DFT results

Compound; Symmetry; Theory; Mean interband ε2 from 800 to 2500 nm
SnGaY2; Amm2; r²SCAN; 18
Y3Pd5; P-62m; r²SCAN; 34
Ni6ZrSc5; Cmmm; r²SCAN; 13
Au3Mg; I4/mmm; r²SCAN; 51
ZnHf3N; Cmcm; r²SCAN; 19
Rh6Ti5Mg; Immm; r²SCAN; 28
Pd3Ni3Ti2; Pmmm; r²SCAN; 30
Zr3NbSn2C2; P3m1; r²SCAN; 27
Ca7Sb3N2; I4/mmm; r²SCAN+rVV10; 6.4
Mo14WV; Cmmm; r²SCAN; 23
AlIrCoY2; Imm2; r²SCAN; 33
Bi2RuLa4; I4/mmm; r²SCAN+rVV10; 19
AlRh5Y2B2; P4/mbm; r²SCAN; 28
AlPdPt2; Fmmm; r²SCAN; 38
Zr2Mo3Ir; P63/mmc; r²SCAN; 54
Ga2Lu; Imma; r²SCAN; 34
Pd2CoSe4; Imma; r²SCAN; 29
In2CuPd9; P4/mmm; r²SCAN; 46
ZnMoV2; P4/mmm; r²SCAN; 46
Mg4Ru; I4/m; r²SCAN; 29
C14 Be2W; P63/mmc; r²SCAN; 34
Pd2ScGe; Cmcm; r²SCAN; 30
Zn3Ir2Ti4; C2/m; r²SCAN; 36
ordered Ti2In0.5Ga2.5; P4/m; r²SCAN; 32
In8Ni4Y; I4/mmm; r²SCAN; 36
Pb3CuY5; P63/mcm; r²SCAN; 23
Fe2CeSi2; I4/mmm; r²SCAN; 40
BaPt4B4; I4/m; r²SCAN; 34
RuZr3; Cmcm; r²SCAN; 48
TaMo5; Cmmm; r²SCAN; 29
Sc6GeSb2Te3; C2/m; r²SCAN; 6.0
GaZr5Si3; P63/mcm; r²SCAN; 28